DFT-r2SCAN predicts that a pair made of a native O interstitial and a native O interstitial in ordered Hf0.5Zr0.5O2 [Pc] (polar orthorhombic phase, Hf and Zr in alternate (001) planes, charge 0, on the O site with 2 Zr at 2.04 to 2.16 Å and 1 Hf at 2.13 Å, atom: Zr with 8 O at 2.03 to 2.31 Å, 2.1 Å from the defect) has a QTAIM atomic charge of Zr in the ground state of 2.65 e and a defect-induced change in the Bader charge on zirconium of -0.02 e.
LAK gives H interstitial in an amorphous HfO2 stack sandwiched between TaN(001) electrodes, with 4.8 more O atoms per nm² (1.8 Å from the outermost atomic plane of the electrode at interface 1, 8.0×10¹³ cm⁻²) (remark: one site in one model; not checked against measurements) a defect formation energy at the electrode Fermi level, referenced to H2 molecules of 0.26 eV.
DFT-HSE06 gives a substitutional Br impurity in trigonal tellurium [P3_121] (remark: an unsure finite-size correction; a charge may not be stable; this method missed its lab check on levels) a ZPL position for hole capture by a center of charge 0 of 0.48 eV, a lattice reorganization energy λ (h⁺ capture, initial q = 0) of 0.34 eV, an average phonon energy ⟨ħω⟩ for hole trapping at a defect of charge 0 of 9 meV, a HR factor S, lower limit (h⁺ capture, charge state 0) of 38.2 and a classical activation barrier to radiationless hole capture at a centre of charge 0 of 0.02 eV.
transition-state theory on RPBE//r²SCAN+rVV10 gives the reaction Si2H6(g) → SiH3* + SiH3* (dissociative adsorption) at the two atoms of one dimer (bare Si and bare Si) on otherwise H-covered Si(001)-2×1, with one Ga atom in the nearest like top site that isn't bonded to the site (no H on Ga, 2.36 nm² cell) (remark: r2SCAN+rVV10 missed its lab check on barriers) a log10 of the gas-surface reaction rate in s⁻¹ per free site at a reactant gas pressure of 1 Torr and 400 °C of -3.0, a log10 of the gas-surface reaction rate in s⁻¹ per free site at a reactant gas pressure of 1 Torr and 600 °C of -1.8, a log10 of the gas-surface reaction rate in s⁻¹ per free site at a reactant gas pressure of 1 Torr and 800 °C of -1.0 and a log10 of the gas-surface reaction rate in s⁻¹ per free site at a reactant gas pressure of 1 Torr and 1000 °C of -0.5.
DFT-HSE06 predicts that a pair made of a substitutional Au impurity and a substitutional B impurity in Si (silicon) (charge 0, spin 1, about C1 symmetry, nucleus: Au with 1 B at 2.27 Å and 3 Si at 2.47 to 2.49 Å, part of the defect, 2.27 Å from the atom with the most spin) (remark: transition-metal guests' couplings missed their lab check; the ground state is unsure; the orbital term is left out, and may be large) has a ¹⁹⁷Au hyperfine A-tensor eigenvalue closest to zero of -8.23 MHz, a principal component of the ¹⁹⁷Au HFC tensor with the middle absolute value of 16.6 MHz, a principal component of the ¹⁹⁷Au HFC tensor with the largest absolute value of 20.6 MHz and a core-polarization part of the isotropic ¹⁹⁷Au hyperfine coupling of -2.90 MHz.
DFT-HSE06 predicts that interstitial O in an W(110)-electroded amorphous HfO2 stack with an areal O excess of 6.2 nm⁻² (1.3 Å from the outermost atomic plane of the electrode at interface 1, 8.8×10¹³ cm⁻²) (remark: one site in one model; includes a wider rearrangement of the stack; only its sign was checked against measurements) has an electron barrier shift (positive for an increase in effective work function) of -0.05 eV.
transition-state theory on ωB97M-V//r²SCAN+rVV10 gives the reaction C-H* + RuO4 → C-(RuO4·H)* at a full inhibitor layer of HCOOH (bound by HCOOH + OH* → CHO2* + H2O; 1.4 per nm²) on methylated amorphous SiO2 with 2.8 Si-CH3/nm² and 1.4 OH/nm² (model of SiOCH) (1.45 nm² surface unit cell, gas-phase pressure of 10 Pa) (remark: not checked against measurements; its electronic state is in doubt; one patch of a glass that a learned potential made; the slab may have a lower form; with estimated vibrations) a log10 k_fwd (k_fwd in s⁻¹, adsorbed reactant) at 250 °C of -0.5.
a mean-field microkinetic model on optB88-vdW//rev-vdW-DF2 (worse than guessing on published processes) predicts that thermal ALD of Ir on Ir(111) using IrCl(CO)3 and N2H4 (doses: 10 Pa for 2 s then 100 Pa for 10 s, with 5 s purges) (remark: this model missed its lab check; the model has no sink for the precursor's carbon, so any that stays limits growth; self-limited growth) has a net Ir loading per cycle at T = 100 °C of 0.50 atoms/nm² and a net Ir loading per cycle at T = 200 °C of 10 atoms/nm².
DFT-PBEsol gives LuIr3B2 [P6/mmm] (remark: not checked against measurements; the lattice has imaginary phonons at 295 K in one or more functionals) a SF, summed over both spins of 20.5 Å⁻², a vF (Fermi-surface average) of 6.18 ×10⁵ m/s and a N(EF) of 0.303 states/(eV atom).
DFT-r2SCAN gives interstitial H in amorphous In-Ga-Zn-O with an In:Ga:Zn atomic ratio of 1:3:2 (-1 charge state, H–In and H–Zn bond lengths 1.73 and 1.91 Å, shortest H···O distance 2.31 Å) (remark: a learned potential made the glass; this method's wavenumbers just missed their lab check) a maximum harmonic vibrational wavenumber of H of 1815 cm-1 and a Bader atomic charge of H of -0.39 e.
PBEsol (partly with r²SCAN force constants) + T-matrix and Boltzmann transport predicts that Si at an interstitial site in α-aluminum oxide (+4 charge state, 1 × 10²⁰ defects per cm³, at 300 K within the relaxation time approximation, excluding scattering by free carriers) (remark: the same calculation in r2SCAN missed its lab check on dopants that give free carriers; the defect's scattering is probably a little low) has a vibrational frequency below which modes carry 50% of the phonon heat flux of 3.8 THz and a MFP below which phonons contribute 50% of the lattice thermal conductivity of 66 nm.
DD-r²SCAN gives a N antisite on the Si site in beta-silicon nitride [P6_3/m] (net magnetization 0 μB (q = -3), 1 μB (q = -4), metastable geometry for q = -3) (remark: a lower electronic state was found; one charge is never the lowest (negative U); the same atoms are lower as another defect; an unsure charge correction; one vibration describes it poorly; such barriers missed their lab check, and real ones can be far lower) a classical activation energy for electron capture at charge -3, from the CC diagram of 0.22 eV.
DFT-PBEsol gives pseudomorphic Rh on clean W-terminated WC(0001) (remark: the same calculation in r2SCAN+rVV10 missed its lab check on wetting) an incremental formation energy per atom of layer 1 vs. unstrained bulk metal (negative values indicate wetting) of -0.93 eV, a ΔE per atom for adding monolayer 2 from unstrained bulk metal of 0.65 eV, a ΔE per atom for adding monolayer 3 from unstrained bulk metal of 0.25 eV, a γ(1 ML/substrate) − γ(bare substrate), with μ_metal = E_bulk of -2.03 J m⁻² and a binding energy per atom of the first monolayer relative to free atoms (positive = bound) of 7.60 eV.
DFT-r2SCAN gives an O atom (bonded to 1 In and 3 Zn; 3.90 Å from the defect) at interstitial H (charge -1; as H on metal; nearest metals Zn at 1.7 Å, In at 1.9 Å, Zn at 2.6 Å, Zn at 2.8 Å and Zn at 3.2 Å) in amorphous In-Zn oxide (In:Zn = 1:3) (remark: such values missed their lab check; a learned potential made the glass; usually not the lowest form at this charge) a ¹⁷O quadrupole coupling C_Q (eQV_zz/h) of 1.58 MHz and a quadrupolar asymmetry parameter ηQ of 0.53.
r²SCAN+rVV10 gives the reaction C2H5* → H* + C2H4(g) (β-hydride elimination; the group's β H atom goes to a surface As atom that is bonded to its site) at the two atoms of one dimer (As-C2H5 and bare As) on otherwise clean GaAs(001)-c(4×4)β (mid-block dimer, 1.28 nm² periodic cell) (remark: not checked against measurements; other bonds change too) an overall reaction energy, products separated of 1.69 eV, a ΔE(ads. products), pre-desorption reaction energy of 1.54 eV and a ΔE_des of the gaseous product of 0.16 eV.
LAK on r²SCAN geometries gives an O atom (bonded to 1 In and 2 Zn; to 1 In and 3 Zn without the defect; 3.76 Å from the defect) at interstitial H (charge -1; as H on metal; nearest metals Zn at 1.6 Å, Zn at 1.8 Å, Zn at 2.3 Å, Zn at 3.1 Å and In at 3.3 Å) in amorphous InZnO_x (In/Zn = 1/2) (remark: such values missed their lab check; a learned potential made the glass; usually not the lowest form at this charge; includes a lasting rearrangement of the glass) a ¹⁷O quadrupole coupling C_Q (eQV_zz/h) of 5.15 MHz.